Calculated properties

hexagonal LaPt4Pd (space group P-6m2, hexagonal), lithium replacing palladium (LiPd), 1/6 substitution by r2SCAN+SOC (remark: doubtful: it includes the strain energy of another functional's geometry) -> substitution energy -0.5 eV
rhombohedral Sr2BiNbO6 (space group R3, rhombohedral) by PBEsol -> median energy of the optical transitions 6.122 eV
orthorhombic Pb2SeTe (space group Pmmn, orthorhombic), neutral antisite tellurium on the selenium sublattice (TeSe), simulation box of 32 atoms by r²SCAN -> mean outward shift of the defect site's first shell of neighbours 0.098 Å, largest shift of a host atom 0.126 Å
tetragonal ZrCuGeAs (space group P4/nmm, tetragonal), (100) face, slab thickness = 5.5 Å by PBEsol -> surface energy 1.7 J/m2
beta-Ti3Au, copper replacing titanium (CuTi), 1/24 substitution by r²SCAN -> lattice constant a 5.073 Å, mean distance from the doped site to its 14 nearest neighbours 2.933 Å, change in volume per atom -0.660 %
monoclinic Rb2NaLiCu2As2 (space group Pm, monoclinic) by LDA -> formation energy -0.3 eV/atom
orthorhombic antimony oxysulfide (Sb2OS2) (space group Cmc21, orthorhombic), (100) face, slab thickness = 3.9 Å by TASK (remark: doubtful: the cells may differ in a second way, such as a distortion that only some of them made, so their differences needn't come from the stated change) -> electron affinity 3.6 eV
orthorhombic VWCo2Ge2 (space group Pmn21, orthorhombic) by r²SCAN -> volume 13 Å³/atom
monoclinic MgZn3S2Se2 (space group Pm, monoclinic) by PBEsol -> mean distance from Zn to its 4 nearest neighbours 2.396 Å, mean distance from Mg to its 4 nearest neighbours 2.467 Å
HfZrTi2Se8, free-standing 2D crystal by PBEsol -> work function 5.3 eV
tetragonal TaNb4Si3 (space group I4/mcm, tetragonal), (101) face, slab thickness = 9.0 Å by r²SCAN -> surface energy 2.3 J/m2
AlIn2As3 (space group Cmc21) by PBEsol -> longitudinal speed of sound in a polycrystal 4.451 km/s, transverse speed of sound in a polycrystal 2.420 km/s, elastic Debye temperature 270.8 K
Zn4S3Te (space group R3m), Bi substituting for Te (site 2 of 2), 1 in 6 by r²SCAN -> substitution energy 1.9 eV
triclinic CuAg3Ge2S6 (space group P1, triclinic) by r²SCAN -> volume 21 Å³/atom
MgPt2Zn2Ga2 (space group R-3m), Ni substituting for Pt, 1 in 8 by HSE06 -> substitution energy 1.3 eV
Y2Ni2Sn, (010) thin film, about 11 Å thick, with gold in place of the outermost nickel by HISS -> density of states within about 0.2 eV of the Fermi level 0.425 states/eV per atom
TiNbSe (space group P4/nmm), sheet, 1 layer by rVV10 -> work function 4.5 eV
orthorhombic Co6Al5Ge (space group Cmmm, orthorhombic), (010) face, slab thickness = 18.0 Å by r²SCAN (remark: doubtful) -> surface energy 2.2 J/m2
tetragonal CdHg4S2Se3 (space group I-4m2, tetragonal), (100) face, slab thickness = 8.5 Å by LDA -> ionization energy 5.7 eV
tetragonal LiAgAl2Se4 (space group I-4, tetragonal) by r2SCANh -> volume 24 Å³/atom
orthorhombic Ge3Si (space group Pmc21, orthorhombic), (010) face, 20.6 Å layer with hydrogen surface passivation by HSE12 -> calculated smallest direct gap 1.410 eV
monoclinic Sr2ZnPBi (space group P21/m, monoclinic), (010) face, slab thickness = 4.5 Å by HSE06 -> calculated smallest direct gap 1.662 eV
tetragonal Pd2CuIn (space group I4/mmm, tetragonal) by PBEsol -> volume 15 Å³/atom
ScAu2AgGa2 (space group P-3m1), Zr substituting for Sc, 1 in 6 by HSE06 -> substitution energy 0.5 eV